Simulation summary

Formula	Symmetry	System	Theory	Relative Bi-p weight at the conduction band edge of the isolated layer [%]	Cu s-projected share of the lowest unoccupied states of the isolated monolayer [%]	Cu d character at the conduction band minimum of the free-standing monolayer [%]	O s-projected share of the lowest unoccupied states of the isolated monolayer [%]	Relative O-p weight at the conduction band edge of the isolated layer [%]	Pb s-projected share of the lowest unoccupied states of the isolated monolayer [%]
tetragonal PbBiCuO2Se	P4/nmm	orbitals: Bi Cu O Pb Se	r2SCAN+rVV10	65	5	1	6	3	2